DFT results

According to r2SCAN, Zr2V3Si4 in P21/c has a net spin moment of 0.00 Bohr magnetons per atom. At the r2SCAN level, orthorhombic lithium copper cobalt oxide Li₂CuCoO₄ in Imma shows a K_0 of 155 GPa. According to r2SCAN+rVV10, monoclinic copper mercury sulfide Cu₂Hg₃S₄ in C2/c has a G-modulus of 15 GPa and a Young's modulus (Y) of 40 GPa. At the r2SCAN level, the (201̄) surface plane of monoclinic indium telluride In₅Te in Cm (remark: on the In side of (20−1), next to In) shows a dissociation barrier of adsorbed H₂O (r2SCAN) of 1.19 eV, a kinetic barrier to dissociative adsorption of H₂O gas with the r2SCAN meta-GGA of 0.96 eV, an adsorption energy ΔE_ads of H₂O dissociated into neighboring fragments, calculated with r2SCAN of 0.52 eV and a r²SCAN transition state energy for dissociative chemisorption of H₂O of 0.964 eV.